| Crystal | Space group | Case | Functional | Remark | Result |
|---|---|---|---|---|---|
| Mo5 Nb4 Ta1 | P4/mmm | (110) face, 9.0 Å film | r2SCAN+SOC | - | work function Φ 4.5 eV |
| Ge2Si | Pmm2 | neutral Si vacancy (site 3 of 4), 48-atom cell, Si-rich | HSE06 | doubtful: it includes the strain energy of another functional's geometry | formation energy E_f 3.7 eV |
| ZrTiSn | - | (001) film, about 8 Å thick (on the ordered crystal's own axes), with Pb for the outermost Sn | WC | - | density of states within about 0.2 eV of the Fermi energy 1.474 states/eV per atom |
| CsCl-type CaPd | Pm-3m | - | r2SCAN-L | doubtful: it includes the strain energy of another functional's geometry | formation energy per atom -0.7 eV/atom |
| Cd4 Hg1 Se5 | I-4m2 | - | Stillinger-Weber (force field) | - | G_VRH 28.41 GPa; polycrystalline Young's modulus (Hill) 72.34 GPa; elastic stiffness constant C11 93.90 GPa; elastic stiffness constant C12 27.61 GPa; elastic stiffness constant C13 37.92 GPa; elastic stiffness constant C33 83.58 GPa |
| Fe3 Ir1 Si4 Sr4 | P-4m2 | neutral vacancy on the Fe sublattice (site 3 of 3), 24-atom cell, from the pure elements | HSE06 | doubtful: it includes the strain energy of another functional's geometry | formation energy E_f 0.1 eV |
| As3 Cu4 Ge1 Sr2 | C222 | substitutional Hf on the Sr site, 1 in 6 | GAM | doubtful: it includes the strain energy of another functional's geometry | substitution energy 1.6 eV |
| Au1 B2 Pt1 | F222 | - | LDA | doubtful: it includes the strain energy of another functional's geometry | ΔE_mix vs. I4/mmm PtB and I4/mmm AuB 69.95 meV atom⁻¹ |
| Ag2 Au7 | P-31m | (0001) face, 14.2 Å film | HSE06 | doubtful | work function Φ 5.0 eV |
| inverse trirutile WV2O6 | - | (100) face, 4.6 Å film | r2SCAN | - | ionisation energy 5.6 eV |
| Sb1 Si1 Ti1 | P4/nmm | (100) face, 10.8 Å film | HSE06 | - | density of states within about 0.2 eV of the Fermi energy 0.464 states/eV per atom |
| Ga1 N1 Zr3 | Cmcm | - | LDA | - | density of states within about 0.4 eV of the Fermi energy 0.615 states/eV per atom |